Simulation summary

PBEsol predicts that Pd₂TiMg (Fm-3m) has a volume of 15.4 Å³ per atom. SG4 predicts that Be₂MgSeS₂ (Cc) (-2.4% axial strain in the [001] direction) has a volume of 17.3 Å³ per atom.